First-principles data

DFT-PBEsol run on Ba3Au2In7 (R-3m), Ga substituting for Au, 16.7% Ga finished: density of states within about 0.4 eV of the Fermi energy = 0.460 states/eV per atom
DFT-HSE06 run on Ta7 V6(10-11) surface (No. 166), 8.6 Å film (remark: doubtful: it includes the strain energy of another functional's geometry) finished: specific surface energy = 2.88 J/m2
DFT-r2SCAN run on barium thioaluminate (BaAl2S4) (No. 66) finished: V/N = 25.7 Å³ per atom
DFT-HSE06 run on Ca2 Ge3 Pt1 (No. 191), Al at the Ge position, 1 in 12 (remark: doubtful: it includes the strain energy of another functional's geometry) finished: ΔE_sub = 0.32 eV
DFT-r2SCAN run on Br1 P1 Zn2 (No. 122) finished: lattice parameter along the a axis = 5.708 angstrom, c lattice constant = 11.51 angstrom
DFT-r2SCAN run on Cu2ZnSnSe4 (I-42m), Ca substituting for Sn, 1 in 4 finished: lattice parameter along the a axis = 5.688 angstrom, c lattice constant = 11.56 angstrom, average nearest-neighbor distance at the 4-coordinate dopant site = 2.757 angstrom, relative change in volume per atom = 1.136 %
DFT-PBEsol run on Ba3LaTe4 (Cmmm), Ca substituting for Ba (site 1 of 2), 1 in 12 finished: density of states within about 0.4 eV of the Fermi energy = 0.392 states/eV per atom
HSE06+D3 run on AlAsSiS (P3m1) finished: electron effective mass m* = 0.56 m₀
N12 run on La1 Ni2 O4 (No. 15), Y at the La position, 1 in 4 finished: cell spin magnetic moment = 4 Bohr magnetons, highest spin moment of any atom = 0.410 Bohr magnetons
DFT-PBEsol run on Al1 Cu7 (No. 225), neutral Cu on the Al site, 32-atom cell finished: density of states within about 0.4 eV of the Fermi energy = 0.297 states/eV per atom
HSE12 run on Ca2 Cl5 Rb1 (No. 71) finished: computed minimum direct band gap = 6.562 eV
revTPSS run on Al6 Nb3 Pt2 W1 (No. 160) finished: density of states within about 0.4 eV of the Fermi energy = 0.404 states/eV per atom
HISS run on Al2 Ga3 P4 Sb1(11-20) surface (No. 160), 7.9 Å film (remark: doubtful: it includes the strain energy of another functional's geometry) finished: specific surface energy = 0.80 J/m2
DFT-PBEsol run on Hf1 Si2 Ta2 Zr1 (No. 107) finished: density of states within about 0.2 eV of the Fermi energy = 0.484 states/eV per atom, isotropic shear modulus μ (Hill approximation) = 67.07 GPa, Hill-averaged Young's modulus = 177.6 GPa, elastic constant C11 = 213.2 GPa, elastic constant C12 = 191.2 GPa, elastic constant C13 = 89.14 GPa
DFT-r2SCAN run on Ti3W (Cmcm), (001) surface, 6.6 Å film finished: density of states within about 0.2 eV of the Fermi energy = 1.498 states/eV per atom
HSE03 run on Br6 Cs2 Ge1(110) surface (No. 225), 3.8 Å film finished: IP = 6.88 eV
r²SCAN+SOC run on Sb2 Ti1 V5 (No. 115), neutral Ti on the vanadium site (site 1 of 2), 32-atom cell, from the pure elements (remark: doubtful: it includes the strain energy of another functional's geometry) finished: E_f = -0.06 eV
SCAN+rVV10 run on In6 Ir1 (No. 123) finished: density of states within about 0.4 eV of the Fermi energy = 0.427 states/eV per atom
DFT-PBEsol run on Cu4 Ta1 Zn5 (No. 123), neutral Cu on the Ta site, 40-atom cell, from the pure elements finished: E_f = 0.64 eV
DFT-PBEsol run on La2Fe4AsPN2 (Amm2) (remark: doubtful: it relaxed to a cell whose proportions differ from the given one's by over 8%) finished: compression modulus = 167 GPa
DFT-PBEsol run on gasparite-(La) (lanthanum arsenate), P at the As position, 1 in 4 finished: ΔE_sub = -3.93 eV
PET-OMat-S (machine-learned potential) run on Cs2 Ir1 O6 Pd1 (No. 164), neutral Pd interstitial, 30-atom cell, from the pure elements (remark: not the ground state) finished: E_f = 0.62 eV
HISS run on Ir5 Rh4(001) surface (No. 71), 17.1 Å film finished: computed E_gap = 0.00 eV
optPBE-vdW run on Ge1 In2 S1 Te2(11-20) surface (No. 156), 8.3 Å film finished: density of states within about 0.2 eV of the Fermi energy = 0.295 states/eV per atom